{"formula": "Sn₃N₄ (tritin tetranitride)", "sg": "P31c", "xc": "DFT (PBEsol)", "volume [Å³ per atom]": 16.9}
{"formula": "ordered ZrGe₀.₅Si₀.₅S", "sg": "P4̄m2", "case": "(001) plane strained biaxially by +1.6%", "xc": "DFT (PBEsol)", "lowest optical phonon at the zone centre (negative if imaginary) [cm⁻¹]": 121.4}
{"formula": "Ru11Ir", "sg": "Pmm2", "xc": "RPBE", "volume [Å³ per atom]": 14.0}
{"formula": "ScTaH₂", "sg": "Pmmm", "case": "(001) plane strained biaxially by -0.75%", "xc": "DFT (PBEsol)", "longest distance from Ta to its first shell of neighbours [Å]": 1.898, "strain normal to the (001) plane [%]": 0.617}
{"formula": "ordered Hf₀.₅Zr₀.₅Se₂", "sg": "I4̄m2", "case": "+3% strain along [001], no Poisson relaxation", "xc": "HSEsol", "remark": "doubtful: the step to a band edge, which was taken from another method's bands, may not hold here", "computed band gap [eV]": 0.50}
{"formula": "NaLaMn₂O₆", "sg": "P4/mmm", "case": "spin-unpolarized", "xc": "DFT-LDA", "density of states within about 0.2 eV of the Fermi level [states/eV per atom]": 0.761}
{"formula": "ZrS₂ (zirconium disulphide)", "case": "2D form, in-plane ε_xx = ε_yy = -2%", "xc": "DFT (PBE)", "mean distance to the nearest neighbour [Å]": 2.555, "height between the outermost atoms [Å]": 2.965, "shortest distance from Zr to its first shell of neighbours [Å]": 2.555, "longest distance from Zr to its first shell of neighbours [Å]": 2.555}
{"formula": "ilmenite-type nickel titanium trioxide", "case": "+2.4% strain along [11̄00], no Poisson relaxation", "xc": "DFT (PBE)", "largest spin moment on one atom [μB]": 1.536, "energy relative to the unstrained cell [meV/atom]": 5.224, "uniaxial stress, positive in tension [GPa]": 7.095, "measured": "unstrained NiTiO3 (trigonal, R-3): ordered moment = 2.2 μB (for Ni, 4.2 K)"}